Calculations on Al in place of Si at the interface of C54-TiSi2(311) on Si(111) (1.3×10¹⁴ per cm²) with r2SCAN (remark: the contact is strongly strained; an idealized interface; this method failed its lab check) yield an energy relative to the main interface site (in place of Si, in the interior of Si) of 1.41 eV, an energy relative to the main interface site (in place of Si, in the sixth atomic layer of Si) of 1.27 eV, an energy relative to the main interface site (in place of Si, in the third atomic layer of Si) of 0.76 eV, an energy relative to the main interface site (in place of Si, in the second atomic layer of Si) of 0.17 eV, an energy relative to the main interface site (in place of Si, in the first atomic layer of Si) of 0.00 eV and an energy relative to the main interface site (in place of Si, in the first atomic layer of C54-TiSi2) of 0.25 eV. Calculations on Cd replacing Ga at the interface between InAs and the GaSb(001) substrate (2D concentration of 1.33×10¹⁴ atoms per cm²) with HSE06 yield an energy relative to the main interface site (in place of Ga, in the interior of GaSb) of 0.04 eV, an energy relative to the main interface site (in place of Ga, in the fourth atomic layer of GaSb) of 0.03 eV and an energy relative to the main interface site (in place of Ga, in the second atomic layer of GaSb) of 0.00 eV. Calculations on Co substituting for Ni at the NiSi2(110)/Si(110) interface (2D concentration of 1.59×10¹⁴ atoms per cm²) with r2SCAN (remark: an idealized interface; this method failed its lab check) yield an energy relative to the main interface site (as an interstitial, in the interior of Si) of 3.01 eV, an energy relative to the main interface site (in place of Ni, in the first atomic layer of NiSi2) of 0.26 eV, an energy relative to the main interface site (in place of Ni, in the second atomic layer of NiSi2) of 0.00 eV and an energy relative to the main interface site (in place of Ni, in the interior of NiSi2) of -0.11 eV. With HSE06, we obtain for Ga in place of Si at the interface of TiSi(001) on Si(111) (1.95×10¹⁴ per cm²) (remark: the contact is strongly strained; an idealized interface; the same calculation in r2SCAN failed its lab check) an energy relative to the main interface site (in place of Si, in the interior of Si) of 1.04 eV, an energy relative to the main interface site (in place of Si, in the third atomic layer of Si) of 0.52 eV, an energy relative to the main interface site (in place of Si, in the second atomic layer of Si) of 0.00 eV and an energy relative to the main interface site (in place of Si, in the interior of TiSi) of 0.54 eV.